Relaxed structures from a DFT study of interstitial N in GaAl3P4 (P-43m)

They can include metastable forms and reference structures, such as a clean host or a free molecule. Learned potentials proposed many of the starting structures, and made any amorphous part.

A periodic cell (Al18Ga6NP24, charge -3), relaxed in r2SCAN with forces of up to 0.20 eV/Å left:
49
Lattice="-5.4726 -5.4726 5.4726 -5.4726 5.4726 5.4726 -5.4726 0 -10.9453" pbc="T T T"
P -6.865 1.197 -6.808
Al -7.989 3.025 -5.738
Ga -11.005 -5.379 -5.395
Al -8.272 -2.701 -5.393
Ga -5.497 -0.058 -5.442
P -9.515 1.482 -4.169
P -4.14 1.399 -4.084
P -9.692 -3.982 -3.984
P -6.856 -1.36 -4.036
Al -8.215 0.086 -2.752
Al -10.931 2.774 -2.766
Al -2.773 0.012 -2.721
Al -5.51 2.774 -2.678
Al -11.246 -2.451 -2.457
Al -13.439 -0.26 -2.448
N -12.377 -1.392 -1.388
P -12.346 1.575 -1.35
P -9.579 4.118 -1.35
P -6.837 -4.074 -1.303
P -4.126 -1.361 -1.332
P -9.421 -1.325 -1.35
P -6.847 1.394 -1.318
Ga -11.223 -0.214 -0.224
Al -8.182 -2.694 0.043
Ga -5.491 0.018 0.042
Al -8.269 2.727 0.035
P -9.646 1.346 1.349
P -6.835 -1.351 1.441
P -1.414 -1.351 1.369
P -4.119 1.414 1.405
P -6.898 4.131 1.352
P -12.369 -1.324 1.564
Al -8.266 0.045 2.736
Al -5.56 2.788 2.749
Al -5.453 -2.764 2.757
Al -2.767 -0.035 2.759
Al -13.745 0.096 2.791
Al -10.941 2.722 2.754
P -6.9 -4.079 4.102
P -4.138 -1.359 4.122
P -9.61 -1.338 4.119
P -6.895 1.4 4.088
P -4.34 4.161 4.136
Al -8.233 -2.689 5.448
Ga -5.448 0.094 5.449
Ga -10.925 0.049 5.537
Al -8.252 2.714 5.523
P -6.846 -1.312 6.661
P -9.513 1.313 6.948

A periodic cell (Al18Ga6NP24, charge -1), relaxed in r2SCAN with forces of up to 0.25 eV/Å left:
49
Lattice="-5.4726 -5.4726 5.4726 -5.4726 5.4726 5.4726 -5.4726 0 -10.9453" pbc="T T T"
Al -8.212 -0.039 -8.182
P -6.846 1.412 -6.894
P -9.476 -1.458 -6.747
Ga -10.911 -0.042 -5.475
Ga -5.426 0.142 -5.509
Al -8.216 2.722 -5.477
Al -8.158 -3.024 -5.422
N -6.915 -2.561 -4.213
P -9.664 -4.257 -4.107
P -9.628 1.415 -4.101
P -6.604 -0.918 -3.86
Al -10.922 -2.76 -2.787
Al -2.79 -0.052 -2.732
Al -8.259 0.14 -2.684
Al -11.003 2.722 -2.716
Al -5.468 2.733 -2.732
P -12.31 1.22 -1.454
P -4.149 -1.498 -1.428
P -9.524 -1.412 -1.413
P -6.831 1.419 -1.311
P -9.626 4.074 -1.329
Al -8.133 -2.736 -0.006
Ga -10.912 -0.063 -0.033
Ga -5.444 -0.061 -0.046
Al -8.232 2.729 0.045
P -9.514 -4.034 1.369
P -12.317 -1.394 1.365
P -6.772 -1.402 1.393
P -9.542 1.279 1.361
P -4.1 1.312 1.366
P -6.857 4.073 1.402
Al -11.103 2.606 2.566
Al -8.183 -0.057 2.737
Al -5.491 2.672 2.725
Al -5.421 -2.785 2.782
Al -13.715 -0.062 2.76
P -6.857 -4.167 4.091
P -9.564 -1.402 4.122
P -12.324 1.29 4.121
P -6.833 1.313 4.113
P -4.128 4.046 4.081
Al -8.202 -2.801 5.464
Ga -10.966 -0.051 5.489
Al -8.241 2.684 5.458
Ga -5.542 5.368 5.46
P -6.825 -1.424 6.791
P -9.58 1.306 6.845
P -6.911 4.04 6.848
Al -8.218 -0.102 8.156

A periodic cell (Al18Ga6NP24, charge +1), relaxed in r2SCAN with forces of up to 0.39 eV/Å left:
49
Lattice="-5.4726 -5.4726 5.4726 -5.4726 5.4726 5.4726 -5.4726 0 -10.9453" pbc="T T T"
P -6.856 1.366 -6.788
Al -8.111 -2.49 -5.714
Ga -10.917 -0.009 -5.498
Ga -5.525 -0.015 -5.404
Al -8.22 2.757 -5.438
P -9.596 -4.079 -4.793
P -12.143 -1.502 -4.111
P -9.585 1.362 -4.102
P -4.168 1.404 -4.084
P -6.902 -1.384 -4.045
N -9.563 -4.098 -3.179
Al -13.599 -0.086 -2.816
Al -2.782 -0.006 -2.779
Al -10.943 2.742 -2.754
Al -5.503 -2.761 -2.703
Al -8.251 0.021 -2.691
Al -10.787 -2.799 -2.524
P -4.112 -1.381 -1.384
P -12.321 1.336 -1.395
P -6.863 1.378 -1.36
P -6.847 -4.092 -1.283
P -9.654 4.042 -1.269
P -9.579 -1.293 -1.244
Ga -5.477 -0.015 -0.039
Al -8.228 2.703 0.041
Al -8.215 -2.711 0.065
Ga -11 0.036 0.098
P -4.088 1.376 1.262
P -6.821 -1.354 1.379
P -9.595 1.369 1.424
P -6.856 4.094 1.364
P -12.465 -1.254 1.45
Al -2.69 0.1 2.632
Al -5.482 2.659 2.648
Al -5.418 -2.746 2.665
Al -8.205 -0.006 2.75
Al -11.016 -2.68 2.757
Al -13.841 0.069 2.973
P -4.091 -1.25 3.942
P -4.044 3.974 3.949
P -6.828 -4.102 4.01
P -9.563 -1.372 4.102
P -6.827 1.356 4.097
Ga -5.525 5.253 5.189
Al -8.158 -2.741 5.432
Al -8.197 2.732 5.442
Ga -10.928 -0.028 5.487
P -9.512 1.325 6.816
P -6.807 4.121 6.799

A periodic cell (Al18Ga6NP24, charge +1, atomic moments summing to 1.1 μB), relaxed in r2SCAN with forces of up to 0.26 eV/Å left:
49
Lattice="-5.4726 -5.4726 5.4726 -5.4726 5.4726 5.4726 -5.4726 0 -10.9453" pbc="T T T"
P -6.889 1.362 -6.78
Al -8.012 -2.567 -5.73
Ga -10.919 -0.031 -5.473
Ga -5.525 -0.011 -5.422
Al -8.223 2.775 -5.432
P -9.618 -4.078 -4.792
P -12.181 -1.503 -4.093
P -6.877 -1.4 -4.056
P -9.563 1.357 -4.118
P -4.18 1.411 -4.107
N -9.576 -4.1 -3.157
Al -13.6 -0.063 -2.802
Al -2.813 -0.004 -2.804
Al -10.894 2.752 -2.783
Al -8.242 0.003 -2.71
Al -10.843 -2.825 -2.536
P -12.24 1.341 -1.45
P -4.104 -1.374 -1.376
P -6.862 1.373 -1.376
P -6.815 -4.074 -1.27
P -9.57 -1.328 -1.276
P -9.626 4.079 -1.297
Ga -5.481 -0.004 -0.033
Al -8.219 2.711 0.02
Al -8.204 -2.708 0.063
Ga -10.967 0.025 0.066
P -4.1 1.372 1.302
P -6.817 -1.348 1.385
P -12.442 -1.24 1.438
P -9.579 1.37 1.409
P -6.861 4.095 1.368
Al -5.434 -2.753 2.678
Al -11.012 -2.674 2.747
Al -2.721 0.067 2.674
Al -5.487 2.682 2.68
Al -8.199 -0.001 2.754
Al -10.95 2.713 2.77
Al -13.782 0.109 2.956
P -6.896 -4.095 3.982
P -4.089 -1.32 4.005
P -4.066 4.033 4.001
P -9.57 -1.366 4.105
P -6.818 1.349 4.114
Ga -5.656 5.28 5.163
Al -8.183 -2.741 5.446
Al -8.202 2.723 5.449
Ga -10.926 -0.026 5.497
P -9.52 1.332 6.831
P -6.825 4.118 6.815

A periodic cell (Al18Ga6NP24, charge +3), relaxed in r2SCAN with forces of up to 0.44 eV/Å left:
49
Lattice="-5.4726 -5.4726 5.4726 -5.4726 5.4726 5.4726 -5.4726 0 -10.9453" pbc="T T T"
P -6.689 1.397 -6.987
Ga -5.459 0.088 -5.471
Al -8.111 2.634 -5.545
Al -8.375 -2.266 -5.318
N -9.518 -3.288 -4.169
P -9.535 1.331 -4.16
P -12.314 -1.292 -4.073
P -6.785 -1.22 -4.034
Al -10.645 2.99 -3.04
Al -10.789 -2.643 -2.887
Al -5.479 -2.722 -2.74
Al -2.749 -0.013 -2.718
Al -8.182 0.078 -2.656
Al -5.385 2.63 -2.634
P -6.853 -4.097 -1.38
P -4.126 -1.365 -1.355
P -9.581 -1.307 -1.368
P -6.827 1.38 -1.288
P -9.606 4.063 -1.297
P -12.91 1.169 -0.752
Al -8.222 -2.711 -0.005
Ga -5.486 -0.032 0.033
Ga -10.967 -0.058 0.105
Al -8.207 2.689 0.066
P -14.455 0.722 0.83
P -4.104 1.373 1.348
P -9.525 -4.104 1.373
P -12.231 -1.563 1.403
P -6.859 -1.382 1.384
P -1.459 -1.422 1.393
P -9.616 1.357 1.393
P -6.868 4.112 1.379
Al -5.481 -2.73 2.737
Al -8.244 -0.029 2.731
Al -2.734 0.082 2.735
Al -5.564 2.65 2.67
Al -13.435 -0.307 2.938
P -4.185 -1.227 4.041
P -6.843 -4.083 4.135
P -9.572 -1.372 4.132
P -6.925 1.385 4.081
P -4.119 3.932 4.06
Ga -5.72 5.162 5.216
Ga -5.57 0.07 5.435
Al -8.209 -2.696 5.524
Ga -10.951 -0.025 5.487
Al -8.298 2.686 5.451
P -9.614 1.353 6.87
Al -8.312 -0.03 8.253

A periodic cell (Al18Ga6NP24, charge -2, atomic moments summing to 0.6 μB), relaxed in r2SCAN with forces of up to 0.35 eV/Å left:
49
Lattice="-5.4726 -5.4726 5.4726 -5.4726 5.4726 5.4726 -5.4726 0 -10.9453" pbc="T T T"
P -6.873 1.205 -6.814
Al -7.987 2.99 -5.675
Ga -10.972 -5.39 -5.406
Al -8.284 -2.691 -5.392
Ga -5.504 -0.052 -5.436
P -9.52 1.485 -4.172
P -4.149 1.391 -4.078
P -9.688 -3.985 -3.987
P -6.874 -1.356 -4.03
Al -10.924 2.781 -2.766
Al -5.49 -2.744 -2.711
Al -2.771 0.006 -2.719
Al -8.242 0.087 -2.749
Al -5.505 2.768 -2.676
Al -11.245 -2.484 -2.492
Al -13.438 -0.189 -2.488
N -12.392 -1.387 -1.39
P -6.851 -4.068 -1.298
P -4.127 -1.368 -1.338
P -9.499 -1.319 -1.344
P -6.859 1.388 -1.327
P -12.335 1.572 -1.335
P -9.583 4.119 -1.343
Ga -11.166 -0.105 -0.116
Al -8.217 -2.699 0.047
Ga -5.494 0.011 0.031
Al -8.26 2.731 0.029
P -6.845 -1.36 1.421
P -1.399 -1.355 1.359
P -9.648 1.351 1.355
P -4.113 1.4 1.39
P -6.889 4.126 1.363
P -12.365 -1.311 1.557
Al -5.46 -2.768 2.747
Al -8.257 0.029 2.734
Al -2.767 -0.041 2.744
Al -5.538 2.768 2.735
Al -13.754 0.102 2.801
P -6.886 -4.093 4.102
P -4.141 -1.364 4.11
P -9.607 -1.339 4.119
P -6.889 1.399 4.083
P -4.276 4.142 4.12
Al -8.231 -2.703 5.444
Ga -5.444 0.089 5.443
Ga -10.927 0.045 5.537
Al -8.246 2.712 5.516
P -6.847 -1.315 6.668
P -9.509 1.312 6.944

A periodic cell (Al18Ga6NP24, atomic moments summing to 0.5 μB), relaxed in r2SCAN with forces of up to 0.43 eV/Å left:
49
Lattice="-5.4726 -5.4726 5.4726 -5.4726 5.4726 5.4726 -5.4726 0 -10.9453" pbc="T T T"
Al -8.213 -0.051 -8.184
P -6.848 1.419 -6.909
P -9.447 -1.469 -6.716
Ga -5.356 0.185 -5.585
Ga -10.911 -0.048 -5.474
Al -8.214 2.73 -5.484
Al -8.099 -3.013 -5.352
P -9.636 -4.254 -4.091
N -6.857 -2.443 -4.106
P -6.798 -0.787 -4.061
P -9.641 1.43 -4.111
Al -10.916 -2.755 -2.797
Al -2.776 -0.039 -2.744
Al -11.041 2.729 -2.743
Al -5.463 2.729 -2.728
Al -8.329 0.199 -2.616
P -4.23 -1.473 -1.51
P -9.512 -1.432 -1.407
P -12.3 1.236 -1.419
P -6.834 1.426 -1.298
P -9.638 4.044 -1.336
Al -8.108 -2.739 0.003
Ga -10.911 -0.098 -0.037
Ga -5.458 -0.052 -0.034
Al -8.239 2.725 0.062
P -9.506 -4.034 1.364
P -12.313 -1.407 1.369
P -6.75 -1.414 1.401
P -9.526 1.226 1.352
P -4.101 1.305 1.369
P -6.862 4.064 1.409
Al -11.078 2.458 2.603
Al -8.164 -0.087 2.749
Al -5.489 2.667 2.725
Al -5.4 -2.79 2.8
Al -13.718 -0.097 2.766
P -6.854 -4.162 4.097
P -9.556 -1.419 4.127
P -6.833 1.31 4.106
P -4.123 4.049 4.075
P -12.333 1.232 4.152
Al -8.283 2.683 5.403
Al -8.195 -2.802 5.48
Ga -10.942 -0.083 5.512
Ga -5.521 5.381 5.451
P -6.824 -1.412 6.805
P -9.574 1.314 6.84
P -6.931 4.053 6.803
Al -8.213 -0.082 8.17

A periodic cell (Al18Ga6NP24, charge +2, atomic moments summing to 0.6 μB), relaxed in r2SCAN with forces of up to 0.33 eV/Å left:
49
Lattice="-5.4726 -5.4726 5.4726 -5.4726 5.4726 5.4726 -5.4726 0 -10.9453" pbc="T T T"
Al -8.188 0.068 -8.225
P -6.682 1.39 -6.985
Al -8.111 2.64 -5.559
Ga -5.433 0.082 -5.477
Al -8.383 -2.275 -5.296
P -9.532 1.329 -4.162
N -9.557 -3.196 -4.127
P -12.338 -1.268 -4.063
P -6.778 -1.213 -4.042
Al -10.645 2.988 -3.038
Al -10.813 -2.596 -2.862
Al -5.48 -2.721 -2.744
Al -2.716 -0.02 -2.709
Al -8.183 0.072 -2.652
Al -5.378 2.624 -2.653
P -6.858 -4.098 -1.392
P -4.115 -1.378 -1.365
P -9.601 -1.28 -1.34
P -6.814 1.372 -1.291
P -9.583 4.066 -1.312
P -12.991 1.128 -0.701
Al -8.226 -2.71 -0.01
Ga -5.472 -0.05 0.02
Ga -11.012 -0.041 0.127
Al -8.201 2.69 0.055
P -14.577 0.754 0.898
P -4.091 1.345 1.325
P -9.503 -4.117 1.377
P -12.225 -1.589 1.409
P -6.856 -1.387 1.379
P -9.618 1.36 1.387
P -6.855 4.099 1.374
Al -5.538 2.625 2.647
Al -5.482 -2.731 2.744
Al -8.249 -0.033 2.724
Al -13.473 -0.256 2.848
P -4.171 -1.227 4.041
P -4.132 3.885 4.023
P -6.817 -4.101 4.147
P -9.567 -1.38 4.128
P -6.921 1.376 4.065
Ga -5.589 5.202 5.276
Ga -5.57 0.065 5.433
Al -8.28 2.682 5.449
Al -8.195 -2.704 5.519
Ga -10.958 -0.019 5.476
P -6.915 4.044 6.849
P -9.617 1.358 6.864
Al -8.348 -0.031 8.273

A periodic cell (Al18Ga6NP24, charge -1), relaxed in r2SCAN with forces of up to 0.34 eV/Å left:
49
Lattice="-5.4726 -5.4726 5.4726 -5.4726 5.4726 5.4726 -5.4726 0 -10.9453" pbc="T T T"
Al -7.982 0.047 -8.212
P -6.729 1.351 -6.724
Al -8.225 -2.709 -5.5
Al -8.18 2.713 -5.463
Ga -10.92 5.423 -5.489
Ga -5.43 -0.026 -5.379
P -9.58 -4.1 -4.119
P -6.85 -1.399 -4.076
P -12.254 -1.335 -4.097
P -9.56 1.353 -4.117
P -12.245 4.026 -4.097
P -4.135 1.375 -4.019
Al -5.487 -2.757 -2.697
Al -10.949 -2.744 -2.715
Al -13.67 -0.024 -2.742
Al -8.238 -0.02 -2.743
Al -2.778 0.043 -2.662
Al -10.915 2.687 -2.72
Al -5.474 2.757 -2.645
P -12.322 1.354 -1.354
P -6.926 1.359 -1.384
P -9.584 4.1 -1.354
P -9.571 -1.388 -1.344
P -4.135 -1.378 -1.319
Al -8.247 -2.785 0.043
Ga -5.637 -0.086 -0.02
Ga -10.953 -0.017 0.022
Al -8.238 2.736 0.024
P -4.599 1.601 1.113
P -12.317 -1.373 1.408
P -6.922 -1.432 1.415
P -9.596 1.364 1.389
P -6.951 4.17 1.398
N -2.973 1.378 1.615
Al -13.694 0.01 2.744
Al -5.482 -2.731 2.764
Al -8.257 -0.014 2.775
Al -5.653 2.783 2.778
P -4.062 -1.292 4.025
P -6.818 -4.113 4.135
P -12.325 1.345 4.14
P -4.086 4.043 4.074
P -9.512 -1.406 4.186
P -6.91 1.366 4.157
Ga -5.455 0.019 5.449
Ga -10.936 -0.045 5.497
Al -8.244 2.724 5.535
Al -8.135 -2.896 5.688
P -9.601 1.356 6.887

A periodic cell (Al18Ga6NP24, charge +1), relaxed in r2SCAN with forces of up to 0.26 eV/Å left:
49
Lattice="-5.4726 -5.4726 5.4726 -5.4726 5.4726 5.4726 -5.4726 0 -10.9453" pbc="T T T"
Al -8.175 0.061 -8.235
P -6.673 1.395 -6.994
Al -8.107 2.642 -5.569
Ga -5.422 0.082 -5.487
Al -8.418 -2.292 -5.261
P -9.532 1.332 -4.163
N -9.573 -3.144 -4.096
P -6.774 -1.206 -4.06
P -12.357 -1.247 -4.047
Al -10.649 2.991 -3.037
Al -10.804 -2.57 -2.869
Al -5.49 -2.716 -2.752
Al -2.692 -0.02 -2.703
Al -8.184 0.065 -2.656
Al -5.366 2.612 -2.664
P -6.869 -4.1 -1.408
P -4.108 -1.388 -1.375
P -9.615 -1.258 -1.323
P -6.808 1.365 -1.294
P -9.569 4.062 -1.317
P -13.034 1.104 -0.663
Al -8.23 -2.704 -0.021
Ga -5.463 -0.062 0.011
Ga -11.041 -0.039 0.139
Al -8.204 2.685 0.051
P -14.641 0.769 0.962
P -4.081 1.33 1.307
P -9.484 -4.127 1.374
P -12.214 -1.617 1.418
P -6.856 -1.387 1.376
P -9.626 1.359 1.389
P -6.848 4.086 1.37
Al -5.518 2.609 2.635
Al -8.254 -0.033 2.722
Al -5.481 -2.725 2.755
Al -13.5 -0.237 2.782
P -4.157 -1.222 4.038
P -4.139 3.86 4.005
P -9.565 -1.384 4.128
P -6.918 1.371 4.057
P -6.801 -4.11 4.156
Ga -5.502 5.231 5.311
Ga -5.569 0.057 5.436
Al -8.18 -2.702 5.52
Ga -10.971 -0.012 5.465
Al -8.273 2.677 5.452
P -6.909 4.041 6.831
P -9.627 1.361 6.863
Al -8.367 -0.024 8.292

A periodic cell (Al36Ga12NP48, charge -1), relaxed in r2SCAN:
97
Lattice="5.4726 10.9453 5.4726 5.4726 5.4726 -10.9453 -5.4726 10.9453 -5.4726" pbc="T T T"
P 1.287 17.698 -15.041
Al 2.725 16.411 -13.668
P 1.368 15.027 -12.307
P 4.089 17.774 -12.296
P 4.113 23.348 -12.262
Al 2.747 19.173 -10.965
Al 2.741 8.214 -10.95
Ga 0.024 10.969 -10.947
Al 2.754 13.679 -10.942
Ga 0.003 16.415 -10.944
Ga 5.465 16.443 -10.936
P 4.11 9.581 -9.584
P 1.387 12.329 -9.566
P 6.79 12.405 -9.585
P -1.371 15.052 -9.572
P 4.076 15.086 -9.574
P 1.364 17.816 -9.596
P 4.109 20.541 -9.592
Al 2.736 5.489 -8.189
Al 5.482 8.211 -8.223
Al 2.743 10.94 -8.207
Al 8.16 11.128 -8.164
Al -0.003 13.687 -8.2
Al 5.434 13.735 -8.208
Al 2.702 16.436 -8.21
Al 5.476 19.168 -8.225
Al 2.742 21.906 -8.225
Al 5.483 24.612 -8.215
P 6.861 9.602 -6.881
P -1.357 12.23 -6.933
P 4.089 12.341 -6.853
P 4.102 17.798 -6.867
P 1.38 20.548 -6.854
P 4.113 6.856 -6.834
P 1.383 9.552 -6.849
P 1.335 15.083 -6.823
P 6.836 15.072 -6.838
P 6.848 20.53 -6.848
P 4.105 23.267 -6.845
Al 2.739 2.741 -5.472
Ga 0.003 5.481 -5.461
Al -2.73 8.214 -5.469
Al 2.744 8.204 -5.459
Ga 0.024 10.945 -5.494
Ga 5.477 10.965 -5.507
Al 2.719 13.7 -5.471
Ga 5.462 16.434 -5.475
Ga 10.896 16.375 -5.472
Ga 0.052 16.601 -5.508
Al 2.777 19.195 -5.498
Al -2.685 13.45 -5.423
Al 8.192 13.718 -5.44
N -1.456 13.898 -4.205
P 1.379 6.839 -4.081
P -1.362 9.59 -4.108
P 4.113 9.609 -4.134
P 1.396 12.302 -4.12
P 6.828 12.326 -4.105
P 9.553 15.044 -4.067
P 4.094 15.066 -4.105
P 6.849 17.79 -4.107
P 1.441 17.885 -4.093
P 4.145 20.519 -4.132
P -1.13 15.535 -3.866
Al -0.161 13.617 -2.903
Al 5.482 8.261 -2.775
Al 2.739 21.844 -2.785
Al 0.063 2.756 -2.68
Al -2.72 5.478 -2.737
Al 2.755 5.47 -2.703
Al 0.008 8.227 -2.734
Al 2.751 10.963 -2.748
Al 5.462 13.695 -2.737
Al 2.695 16.396 -2.72
Al 5.475 19.139 -2.736
Al 0.006 19.185 -2.736
P -1.348 6.841 -1.37
P 4.102 6.932 -1.423
P 1.366 9.615 -1.376
P 4.1 12.335 -1.365
P 1.34 14.964 -1.41
P 6.84 15.057 -1.365
P 4.093 17.779 -1.369
P 1.372 20.528 -1.366
P 1.479 4.071 -1.266
Ga 0.025 16.393 -0.055
Ga 0.034 5.469 0.009
Al 2.731 8.25 -0.011
Ga 5.476 10.968 -0.008
Al 2.749 13.72 0.01
P 4.106 9.602 1.366
P 1.383 12.334 1.367
P 6.849 12.323 1.374
P 4.147 15.049 1.407
P 1.378 17.775 1.356
Al 2.734 10.963 2.735
P 4.11 12.324 4.1

A periodic cell (Al36Ga12NP48, charge +1), relaxed in r2SCAN with forces of up to 0.18 eV/Å left:
97
Lattice="5.4726 10.9453 5.4726 5.4726 5.4726 -10.9453 -5.4726 10.9453 -5.4726" pbc="T T T"
N 1.385 17.802 -14.116
Al 0.02 13.675 -13.678
Al 2.607 16.506 -13.457
P 4.099 12.319 -12.301
P 4.132 17.82 -12.252
P 1.335 14.998 -12.223
Ga 0.039 10.941 -10.954
Al 2.793 8.202 -10.914
Ga 5.479 10.951 -10.931
Al 2.755 13.66 -10.9
Ga -0.019 16.409 -10.89
Al 2.777 19.185 -10.874
P 4.116 15.053 -9.558
P 1.378 17.795 -9.56
P 4.262 9.458 -9.525
P 1.421 12.257 -9.546
P -1.379 15.044 -9.545
P 4.149 20.545 -9.531
Al 2.768 5.501 -8.218
Al 0.007 8.213 -8.214
Al 2.813 10.877 -8.191
Al 8.199 10.958 -8.2
Al 0.041 13.672 -8.231
Al 5.488 13.686 -8.196
Al 2.743 16.419 -8.201
Al 0.011 19.171 -8.205
Al 5.511 19.161 -8.18
Al 2.758 21.903 -8.189
Al 5.627 8.139 -7.973
P -1.363 12.293 -6.895
P 4.121 17.787 -6.851
P 4.085 6.842 -6.778
P 1.347 9.598 -6.839
P 4.12 12.316 -6.838
P 1.371 15.042 -6.845
P 6.853 15.056 -6.83
P 1.381 20.533 -6.84
P 6.901 20.517 -6.822
P 4.126 23.27 -6.829
P 6.893 9.643 -6.736
Al -2.635 13.909 -5.731
Al 2.752 2.756 -5.484
Ga 0.007 5.499 -5.497
Al -2.736 8.224 -5.459
Al 2.719 8.257 -5.461
Al 2.743 13.68 -5.474
Al 8.224 13.682 -5.474
Ga -0.006 16.411 -5.494
Ga 5.482 16.427 -5.467
Al 2.749 19.149 -5.494
Ga -0.022 10.965 -5.442
Ga 5.477 10.992 -5.418
P -4.116 12.327 -4.777
P 1.384 17.759 -4.151
P 1.314 6.921 -4.123
P 4.108 9.594 -4.09
P -1.508 9.712 -4.063
P 1.366 12.329 -4.102
P 6.871 12.344 -4.074
P -1.393 15.05 -4.108
P 4.114 15.051 -4.11
P 9.611 15.058 -4.113
P 6.862 17.799 -4.104
P 4.13 20.513 -4.139
Al 2.732 5.571 -2.806
Al -0.02 19.089 -2.82
Al 2.745 21.877 -2.809
Al -2.716 5.475 -2.74
Al -0.08 8.275 -2.741
Al 2.734 10.958 -2.734
Al -0.009 13.678 -2.741
Al 5.486 13.704 -2.729
Al 2.745 16.419 -2.749
P 1.33 4.218 -1.501
P 1.409 20.416 -1.511
P 4.107 6.857 -1.383
P 1.352 9.586 -1.39
P 4.105 12.332 -1.379
P 1.363 15.059 -1.39
P 6.867 15.079 -1.381
P -1.361 17.786 -1.377
P 4.094 17.811 -1.376
Al 2.718 8.21 -0.027
Ga 0.018 10.935 0.019
Ga 5.463 10.944 -0.017
Al 2.729 13.69 -0.02
Ga 0.012 16.421 -0.002
P 4.091 9.567 1.34
P 6.85 12.318 1.333
P 4.101 15.067 1.33
P 1.374 6.85 1.37
P 1.374 12.33 1.366
P 1.38 17.79 1.371
Al 2.719 10.925 2.702
Al 5.476 13.696 2.667
P 4.095 12.332 4.035
Ga 5.398 10.739 5.228

A periodic cell (Al36Ga12NP48, atomic moments summing to 0.5 μB), relaxed in r2SCAN with forces of up to 0.16 eV/Å left:
97
Lattice="5.4726 10.9453 5.4726 5.4726 5.4726 -10.9453 -5.4726 10.9453 -5.4726" pbc="T T T"
P 1.325 17.708 -15.018
Al 2.71 16.36 -13.655
P 1.353 14.994 -12.3
P 4.07 17.716 -12.276
P 4.105 23.372 -12.253
Ga 0.019 10.965 -10.952
Al 2.751 19.163 -10.959
Al 2.737 8.217 -10.948
Al 2.752 13.655 -10.941
Ga 0.008 16.409 -10.946
Ga 5.471 16.407 -10.924
P 4.113 9.574 -9.58
P 1.38 12.318 -9.563
P 6.776 12.417 -9.586
P -1.365 15.05 -9.57
P 4.069 15.069 -9.574
P 1.37 17.807 -9.595
P 4.102 20.537 -9.59
Al 2.736 5.488 -8.191
Al 5.483 8.209 -8.22
Al 2.739 10.93 -8.211
Al -0.004 13.681 -8.203
Al 5.424 13.739 -8.194
Al 2.714 16.436 -8.213
Al 5.473 19.17 -8.223
Al 2.738 21.909 -8.222
Al 5.467 24.6 -8.223
Al 8.092 11.184 -8.093
P 1.389 9.527 -6.858
P 6.86 9.593 -6.866
P -1.34 12.241 -6.889
P 4.1 17.803 -6.865
P 1.368 20.562 -6.854
P 4.12 6.849 -6.837
P 4.086 12.327 -6.849
P 1.348 15.069 -6.83
P 6.834 15.088 -6.846
P 6.845 20.528 -6.849
P 4.097 23.265 -6.842
Ga 0.119 16.653 -5.589
Al 2.737 2.744 -5.47
Al 2.742 8.182 -5.46
Ga 0.031 10.894 -5.501
Ga 5.474 10.964 -5.494
Al 2.726 13.69 -5.468
Ga 5.459 16.437 -5.475
Ga 10.918 16.402 -5.473
Al 2.782 19.22 -5.506
Al -2.62 13.461 -5.354
Al 8.18 13.742 -5.43
P 1.379 6.814 -4.081
P -1.366 9.566 -4.104
P 4.112 9.593 -4.141
P 1.413 12.249 -4.135
P 6.826 12.33 -4.102
N -1.382 14.032 -4.108
P 4.088 15.063 -4.109
P 9.566 15.062 -4.074
P -1.33 15.678 -4.077
P 6.846 17.787 -4.109
P 1.438 17.906 -4.105
P 4.139 20.536 -4.119
Al -0.132 13.467 -2.865
Al 5.493 8.266 -2.784
Al 2.693 16.41 -2.752
Al 2.738 21.867 -2.765
Al 0.049 2.761 -2.692
Al 2.75 5.448 -2.697
Al 0.005 8.197 -2.737
Al 2.76 10.927 -2.74
Al 5.46 13.7 -2.738
Al 5.464 19.131 -2.744
Al 0.002 19.204 -2.737
P 1.24 14.997 -1.504
P -1.349 6.819 -1.371
P 4.097 6.944 -1.441
P 1.359 9.591 -1.379
P 4.084 12.339 -1.38
P 6.84 15.055 -1.367
P 4.081 17.767 -1.378
P 1.376 20.534 -1.362
P 1.493 4.043 -1.243
Al 2.688 13.717 -0.051
Ga 0.037 5.452 0.009
Al 2.734 8.252 -0.008
Ga 5.466 10.984 -0.005
Ga -0.011 16.406 -0.045
Ga 5.467 16.415 0.005
Al 2.737 19.146 -0.002
P 1.369 17.764 1.346
P 4.102 9.61 1.362
P 1.367 12.338 1.351
P 6.846 12.329 1.377
P 4.106 15.035 1.366
Al 2.737 10.981 2.728
Al 2.744 16.411 2.727
P 4.112 12.334 4.102
